InGaZnO$_{4}$ (amorphous, low density, 4.75 g/cm³), Ga atom (bonded to 4 O; to 5 O without the defect; 2.58 Å from the defect) at interstitial H (charge +1; as a hydroxyl; nearest metals Ga at 2.3 Å, Ga at 2.6 Å, In at 2.7 Å, Ga at 2.9 Å and Ga at 3.1 Å); LAK on r2SCAN geometries (remark: such values missed their lab check; a learned potential made the glass; includes a lasting rearrangement of the glass); quadrupole coupling C_Q of ⁷¹Ga: -34.6 MHz